First-principles data

RPBE at r2SCAN's lattice gives As on Si's site next to C on Si's site in α-quartz SiO2 [P3221] (charge +1, C1 symmetry) a mean distance from C to 3 O neighbours (for the defect's C) of 1.298 Å.

HSE06 at r2SCAN's lattice gives a nearest-neighbor Zr_Al–C_Al pair in α-Al2O3 (C3-symmetric defect with net charge +2) a mean distance from C to 3 O neighbours (for the defect's C) of 1.291 Å.